DFT results

compound  system  method  remark  reflected He kinetic energy [eV]  percentage of initial kinetic energy retained by the reflected helium [%]  outgoing angle of the reflected helium atom with respect to the surface normal [degrees]  lab-frame scattering angle of reflected He w.r.t. its incident direction [degrees]
bare W(100) slab  one impact of a neutral 15 eV He atom, incident along the normal, on a line that passes 0.90 Å from W at the top and 1.31 Å from W 1.5 Å below the top, slab at 0 K  r2SCAN molecular dynamics  not checked against measurements; one trajectory, not a mean  14.07  93.8  41  139